At the GGA-PBEsol level, the (001) surface of HoBi [Fm-3m] (6.3 Å film) shows an E_vac − EF of 4.6 eV.